First-principles data

We ran r²SCAN+rVV10//rev-vdW-DF2 on O atom transfer from adsorbed MoOI$_{4}$ to the Si-terminated Mo$_{5}$Si$_{3}$(110) surface, leaving MoI$_{4}$* (remark: the same calculation in rev-vdW-DF2 missed its lab check; the barrier may be far too high, as the path may not begin at the reactant's lowest pose) and found that its activation barrier from the adsorbed reactant is 0.63 eV and its energy of the transition state relative to the gas-phase reactant is -4.28 eV. When Ta$_{54}$N$_{36}$O$_{10}$ as a non-crystalline solid (melt-quenched, atoms at rest) is calculated with PBEsol + Kubo-Greenwood (remark: the same calculation in r2SCAN missed its lab check on glasses; the true value may be far higher, owing to localization; a learned potential made the glass), the residual resistivity is 285 μΩ cm. We ran binary-encounter-Bethe (BEB) theory on Hartree-Fock orbitals with an ωB97M-V threshold on gaseous ClO2 (name: chlorine dioxide) (remark: this method missed its lab check; its ionization threshold is unsure) and found that its peak total electron-impact ionization cross section is 5.11 Å². When the etch step (*Si)SiF3 + Br(g) → *Si• + SiBrF3(g) (Br• breaking the last Si-Si back bond; once the site has reacted with 2 F2) on Si(100)(2×1)-F, one F atop each dimer atom (1.18 nm² cell) is calculated with r²SCAN+rVV10, the Si-Br distance at the transition state (a bond that the reaction forms) is 2.80 Å, the Si-Si distance at the transition state (a bond that the reaction breaks) is 2.38 Å and the lower bound on the transition state's imaginary frequency is 178 cm-1. We ran PBEsol on HSE06 geometries on the oxygen-zirconium pair (O$_\text{i}$–Zr$_\text{Hf}$) in baddeleyite-type hafnium oxide (charge +1, spin 1/2, about C1 symmetry, nucleus: Hf with 8 O at 2.04 to 2.78 Å, 2.78 Å from the atom with the most spin) (remark: this charge is never the stable one) and found that its net spin on the atom (in its Voronoi cell) is 0.001 electrons. When a palladium atom occupying a tin lattice site in rutile tin dioxide (net spin 0 μB at charge 0 and 1 μB at charge -1) is calculated with DD-r²SCAN (remark: the carrier changes its orbital on the way; such barriers missed their lab check, and real ones can be far lower), the Marcus capture barrier (electron capture at charge 0) is 0.02 eV, the classical capture barrier from the configuration-coordinate curves (hole capture at charge -1) is 1.12 eV and the Marcus capture barrier (hole capture at charge -1) is 0.90 eV. When an extra Ru atom in amorphous Sc2O3 (charge +2, Fermi level at mid-gap, mean over cells' lowest sites) is calculated with PBEsol on r²SCAN geometries (remark: not checked against measurements; a learned potential made the glass; the glass settled further in some cells), the solution energy (against bulk Ru) is 2.73 eV and the solution energy (against a free Ru atom) is -5.04 eV. When rutile-phase TiO$_{2}$ containing 1 Mg and 1 W in place of Ti atoms per 16 formula units (lowest arrangement found, stress-free, space group Fmm2, the ideal rutile cell's axes a ≤ b, single domain at 0 K and fixed strain) is calculated with r²SCAN+rVV10 with PBEsol's Born charges and ε∞ (remark: this method missed its lab check; functionals disagree over twofold along one direction; functionals disagree on how polar it is; the cell is polar, so this may be a frozen ferroelectric's response; undoped rutile TiO2 comes out much too soft), the lowest principal static permittivity is 263, the middle principal static permittivity is 278 and the highest principal static permittivity is 319. When the protonolysis reaction CrO$_{2}$Cl$_{2}$(g) + CH$_{3}$OH(g) → CrO$_{2}$(CH$_{3}$O)Cl(g) + HCl(g) is calculated with ωB97M-V//ωB97X-D3(BJ), the Eckart tunneling factor at the highest transition state (100 °C) is 1.6, the Eckart tunneling factor at the highest transition state (200 °C) is 1.3, the Eckart tunneling factor at the highest transition state (300 °C) is 1.2 and the Eckart tunneling factor at the highest transition state (400 °C) is 1.2. We ran HSE06 on r²SCAN geometries on an O atom (bonded to 1 In and 3 Zn at 1.92 to 2.08 Å) in In-Zn-O in the amorphous phase (In:Zn at. ratio 1:5) (defect-free, quenched sample 5) (remark: such values missed their lab check; a learned potential made the glass) and found that its quadrupole coupling C_Q of ¹⁷O is 1.62 MHz. When germanium impurity atoms dissolved in RuSi (ruthenium monosilicide) in Pm-3m, #221 (rich limits set by the pure elements or spontaneous vacancies, ignoring other compounds) is calculated with optB86b-vdW on r²SCAN geometries (remark: not checked against measurements), the equilibrium activation energy of diffusion as an interstitial, from its most stable site (Ru-rich) is 7.51 eV and the equilibrium activation energy of diffusion as an interstitial, from its most stable site (Si-rich) is 6.91 eV. When zinc diffusion via vacancies in ZrC (zirconium carbide) in Fm-3m, #225 (on Zr's site, paired with a vacancy of Zr, rich limits set by the pure elements or spontaneous vacancies, ignoring other compounds) is calculated with optB86b-vdW on r²SCAN geometries (remark: the same calculation in r2SCAN missed its lab check; a lower path may be missing; diffusion in real samples may be far faster), the activation energy of diffusion with equilibrium vacancies (Zr-rich) is 9.08 eV and the activation energy of diffusion with equilibrium vacancies (C-rich) is 7.89 eV. When the scandium-scandium pair (Sc$_\text{Mg}$–Sc$_\text{Mg}$) in MgO (magnesium oxide) in Fm-3m, #225 (charge +1, spin 1/2, about D2h symmetry, nucleus: O with 6 Mg at 2.09 to 2.10 Å, 4.71 Å from the atom with the most spin, mean of 2 alike) is calculated with HSE06, the isotropic ¹⁷O hyperfine coupling a is -2.04 MHz, the axial ¹⁷O hyperfine coupling b (A∥ = a + 2b) is -0.26 MHz, the quadrupole coupling eQVzz/h of ¹⁷O is 0.30 MHz, the field-gradient asymmetry η is 0.12, the net spin on the atom (in its Voronoi cell) is 0.002 electrons and the net p spin on the atom (in its PAW sphere) is 0.001 electrons. When a free-standing (100) film of 6 cation layers cut from α-PbO2-type (Pbcn) TiO2 (indexed on a 4.5 × 5.5 × 4.9 Å cell, with 1 H2O taken up on each face per 27 Å² cell) is calculated with LDA on r²SCAN+rVV10 geometries (remark: not checked against measurements; these methods wrongly put other TiO2 phases below rutile), the energy relative to the bulk rutile (P42/mnm) phase and free H2O at 0 K is 104.3 meV per cation and the energy of the crystal that it was cut from relative to the bulk rutile (P42/mnm) phase is -28.2 meV per cation. When a Zn atom (bonded to 4 O; 2.38 Å from the defect) at interstitial H (charge -1; as a hydroxyl; nearest metals Zn at 2.4 Å, Zn at 2.4 Å, Zn at 2.4 Å, Ga at 2.6 Å and In at 2.7 Å) in amorphous indium gallium zinc oxide with an atomic ratio of In:Ga:Zn = 1:3:2 is calculated with LAK on r²SCAN geometries (remark: such values missed their lab check; a learned potential made the glass; metals trap two of the electrons, and in HSE06 such forms are almost never as stable as charge +1; includes a lasting rearrangement of the glass), the quadrupole coupling C_Q of ⁶⁷Zn is -25.3 MHz. We ran r²SCAN+rVV10//rev-vdW-DF2 on an adlayer of dmap on Al/Cu-terminated η2-CuAl(001) (axes b < c < a) (1.48 nm² cell, dmap: 1-dimethylamino-2-propoxide) (remark: not checked against measurements) and found that its mean formation energy per adsorbate (0.7 per nm², against CH4(g), H2O(g), NH3(g) and H2(g)) is 2.68 eV, its mean formation energy per adsorbate (1.4 per nm², against CH4(g), H2O(g), NH3(g) and H2(g)) is 2.70 eV, its mean formation energy per adsorbate (2.0 per nm², against CH4(g), H2O(g), NH3(g) and H2(g)) is 2.77 eV, its mean formation energy per adsorbate (2.7 per nm², against CH4(g), H2O(g), NH3(g) and H2(g)) is 2.95 eV and its mean formation energy per adsorbate (4.1 per nm², against CH4(g), H2O(g), NH3(g) and H2(g)) is 3.56 eV. We ran ωB97X-D3(BJ) on the transition state of the gas-phase ligand exchange Ir(acac)3 + BH3 → IrH(acac)2 + BH2OC(CH3)(CHC(CH3)(O)) (singlet path, step 1 of 2; acac: acetylacetonate) and found that its magnitude of the imaginary frequency is 320 cm-1 and its total Hirshfeld charge on the first reactant's atoms is 0.36 e. When the reaction Ir(cyclo[CH2CHCHCHCHCH])(MeCp)* → Ir(MeCp)* + cyclo[CH2CHCHCHCHCH]* on Ir(111) is calculated with harmonic transition-state theory on r²SCAN+rVV10//rev-vdW-DF2 (remark: the same calculation in rev-vdW-DF2 missed its lab check on barriers; an adsorbate's ring lies on the surface, and has nearly left its metal; the barrier may be far too high, as the path may not begin at the reactant's lowest pose), the log10 of the forward rate constant in s⁻¹ (200 °C) is 5.6, the log10 of the forward rate constant in s⁻¹ (300 °C) is 7.1 and the log10 of the forward rate constant in s⁻¹ (400 °C) is 8.2. We ran ωB97M-V//r²SCAN+rVV10 on Si(OEt)4 adsorbed on a free monolayer of MoS2, with one top S in 16 missing (coverage 0.72 per nm², intact) (remark: not checked against measurements) and found that its adsorption energy (negative if bound) is -0.94 eV. We ran RPBE//rev-vdW-DF2 on the reaction Pt(CH3)3(Cp)* → Pt(cyclo[CCHCHCHCH])(CH3)3* + H* on Si-terminated PtSi(011) (axes b < a < c) precovered with 5.7 I per nm² (1.58 nm² cell) (remark: the layer rearranges into a higher form than its reference, and a lower one may exist; it binds differently on the clean surface) and found that its energy of the transition state less that on the clean surface, both relative to the gas is 2.58 eV. We ran HSE06 on r²SCAN geometries on an O atom (bonded to 2 In and 2 Ga at 1.94 to 2.34 Å) in In-Ga-O in the amorphous phase (In:Ga at. ratio 3:1) (defect-free, quenched sample 7) (remark: such values missed their lab check; a learned potential made the glass) and found that its quadrupole coupling C_Q of ¹⁷O is 2.34 MHz. We ran optB88-vdW//rev-vdW-DF2 on the reaction AlCpCl2* → AlCl2* + (Cp)* on Al/Cu-terminated θ-CuAl2(101) (remark: this method puts whole depositions too far uphill) and found that its reaction energy (each species adsorbed separately) is 0.25 eV. When a surface As atom (bonded to H and 3 In; 0.4 Å below the adsorbate-free surface's top heavy atom) beside the adsorbed product of the step MeOH → OMe* + H* (MeOH dissociates at a bond to H) on bare InAs(110) surface (coverage 0.64 per nm²) is calculated with r²SCAN+rVV10 (remark: the product may have lower forms), the bond length As-H is 1.51 Å, the shortest bond length As-In is 2.63 Å and the longest bond length As-In is 2.75 Å. When the aqueous conversion of [Cu(C6H5N3)2(H2O)4]²⁺ (octahedral, doublet, ligand bound by 2 ring N, protonated at ring N ×2) to [Cu(C6H5N3)2(H2O)3]²⁺ (square pyramidal, doublet, ligand bound by 2 ring N, protonated at ring N ×2) (balanced by liquid water; ligand, in any protonation state: benzotriazole) is calculated with r²SCAN-D4/SMD//B3LYP-D4 with no outer waters (remark: not checked against measurements), the standard Gibbs energy change at 25 °C is 1.5 kJ/mol.